[r2SCAN meta-GGA] Mo-site S in the (112)[1-10] symmetric tilt GB of MoSi2 (C11b), solute coverage 1.22 atoms/nm² (remark: not checked against measurements): segregation energy from the same sort of site in bulk MoSi2 (negative if bound) (most stable site) = -2.14 eV